{"formula": "a-Si3N4", "case": "reaction Si-N + HF → Si-F + H-N of one molecule with one Si-N bond, scission of a representative 1.74 Å bond, with 4 N around the attacked silicon and 3 Si around the leaving nitrogen, whose other bonds lie 93° and 145° from it", "xc": "r²SCAN on r²SCAN+rVV10 geometries", "remark": "the same calculation in r2SCAN+rVV10 missed its lab check on reaction energies; a learned potential made the glass; the molecule splits at another bond first; the attacked bond doesn't fully break", "reaction energy (from the free gas and the empty glass, negative if favourable) [eV]": 0.23}